Computed values

Ru(0001) with 4.0 Cl per nm² on its terrace, etch step *RuO3 + *Cl → RuO3Cl(g) (the Ru is an adatom, and takes Cl from the terrace), 1.01 nm² cell
functional: r2SCAN+rVV10
remark: not checked against measurements; the product is barely a minimum
reaction energy excluding product desorption: 1.18 eV

elementary step Mo(OH)Cl₄* + * → MoOCl₄* + H* on Mo(321)
functional: r2SCAN+rVV10//rev-vdW-DF2
remark: this method puts whole depositions too far uphill
Δ_rE for separately adsorbed species: -1.08 eV

the reaction Al(CH3)F2* → AlF2* + CH3* on Rh(211)
functional: r2SCAN+rVV10//rev-vdW-DF2
remark: this method puts whole depositions too far uphill; the slab's lower magnetic state isn't used
Δ_rE for separately adsorbed species: -0.59 eV

bare W(110) surface, reaction HCOOH → CHO2* + H* (by C-H scission), 1.13 nm² cell
functional: optB88-vdW//r2SCAN+rVV10
remark: not checked against measurements
adsorbed-product state energy with respect to the isolated reactants: -2.06 eV